Calculated properties

Within transition-state theory on rev-vdW-DF2//r2SCAN+rVV10, the reaction WCl5 → WCl4* + Cl* at a full inhibitor layer of (dimethylamino)trimethylsilane (bound by SiMe3(NMe2) → SiC5H14N* + ½ H2; 2.0 per nm²) on clean W(110) (in-plane cell area 1.48 nm², pressure of the gas 10 Pa) (remark: not checked against measurements; from a constrained structure, not a true saddle; other bonds change too; the inhibitors move aside, over an unknown barrier; with estimated vibrations) is found to have a log kb (base 10, backward reaction, s⁻¹) at 400 °C of 9.2.